Calculated properties

Task: estimate the TASK result for WVO₄ (space group I4₁md) (ε_[100] = +3%, uniaxial).
Answer: average DOS within approximately ±0.4 eV of the Fermi level 0.361 states/eV per atom

Q: What does rev-vdW-DF2 give for ordered Ga₀.₅Al₀.₅Se (space group P-6m2) (ε_biax = -3% in the (0001) plane)?
A: The calculated band gap Eg is 1.26 eV.

Q: What does HSE06 give for Cd3ZnSSe3 (space group P3m1) (+1.5% uniaxial strain along [1-100], other dimensions held)?
A: The nearest-neighbor distance averaged over all atoms is 2.570 angstrom, the shortest Cd–neighbor distance in the first coordination shell is 2.557 angstrom and the longest Cd bond length in the first coordination shell is 2.660 angstrom.

Task: estimate the AM05 result for Zr₂WTi₂C₅ (space group R3m) (ε = +2% along [0001], all other strain components zero).
Answer: average DOS within approximately ±0.2 eV of the Fermi level 0.246 states/eV per atom

Q: What does LDA give for Mo₄IrRhCu₂ (space group P4/mmm) (ε_biax = -1.5% in the (001) plane)?
A: The average DOS within approximately ±0.2 eV of the Fermi level is 1.072 states/eV per atom.

Task: estimate the TM result for Ca₂LaInS₄ (space group Cmmm).
Answer: calculated band gap Eg 0.53 eV

Q: What does vdW-DF3-opt2 give for Zr10Cu4InGa (space group Cmmm)?
A: The average DOS within approximately ±0.4 eV of the Fermi level is 0.895 states/eV per atom.

Q: What does r2SCAN give for CsCd₄Bi₃ (space group P4/mmm) (ε_[110] = +2.4%, uniaxial)?
A: The average DOS within approximately ±0.2 eV of the Fermi level is 0.112 states/eV per atom, the strain energy is 1.151 meV per atom and the stress along the uniaxial loading direction (positive for tension) is 0.501 GPa.

Q: What does MACE-MPA-0 (machine-learned potential) give for TaWCSi (space group R3m)?
A: The incompressibility is 167 GPa.

Task: estimate the LDA result for Ti₃NbCoAl₅ (space group P4mm).
Answer: average DOS within approximately ±0.2 eV of the Fermi level 0.737 states/eV per atom

Q: What does evGW0@PBEsol give for epsilon-Bi2O3 (space group Pccn) (+2% uniaxial strain along [100], other dimensions held)?
A: The calculated band gap Eg is 3.18 eV.
As measured, unstrained Bi2O3 (α) has a band gap of 2.85 eV (indirect).

Task: estimate the PBEsol result for CuAgSbO₃ (space group Pc) (at p = 2.5 GPa).
Answer: calculated smallest valence-to-conduction band gap at the same k-point 1.364 eV